Computed values

Q: What does PET-OMat-S (machine-learned potential) give for In4Ga4As7Sb (Amm2) (remark: without LO-TO splitting)?
A: The highest zone-center phonon frequency is 236 cm⁻¹.

Task: estimate the r2SCAN+D3(BJ) result for Hf2ZrS5Se (P3m1) (-1.5% biaxial strain in the (0001) plane).
Answer: mean electron effective mass 0.62 electron masses

Q: What does PBE give for Co4 Ge6 Mn3 (Cmm2, no. 35)?
A: The net magnetic moment is 0.00 μB per atom.

Task: estimate the PBE+U result for Cs1 F6 Hg1 Mn1 Rb1 (P42/mmc, no. 131) (remark: doubtful).
Answer: hole mass (harmonic mean over directions) 1.134 m_e

Q: What does r2SCAN give for NbMoCSi (R3m)?
A: The formation energy is -0.24 eV per atom.

Q: What does r2SCAN give for scheelite-type KTcO4 (I41/a) (at 6 GPa)?
A: The lowest optical phonon at the zone centre (negative if imaginary) is 82.04 cm⁻¹.

Q: What does PBE give for ordered Cd0.5Hg0.5S0.5Se0.5 (P3m1, no. 156)?
A: The formation energy is -0.39 eV per atom.

Q: What does r2SCAN give for an isolated sheet of ordered W0.5Mo0.5S2 (isotropic in-plane strain of +4%) (remark: without LO-TO splitting)?
A: The highest zone-center phonon frequency is 433 cm⁻¹.

Task: estimate the PBE result for ordered Si0.5Ge0.25Sn0.25 (Cm, no. 8).
Answer: volume 25.2 Å³ per atom

Task: estimate the PET-OMat-S (machine-learned potential) result for ordered Hg0.5Zn0.5Te (P-4m2, no. 115) (biaxially strained by +1.5% in the (110) plane).
Answer: volume 33.5 Å³ per atom

Q: What does PBEsol give for O6 Pb1 Sr1 Zr2 (I-42m, no. 121) (biaxially strained by -3% in the (001) plane)?
A: The strain normal to the (001) plane is 2.022 %.

Q: What does r2SCAN give for Ta1 W1 (Cmmm, no. 65)?
A: The density of states within about 0.2 eV of the Fermi level is 0.733 states/eV per atom and the mean Fermi velocity is 6.474 10⁵ m/s.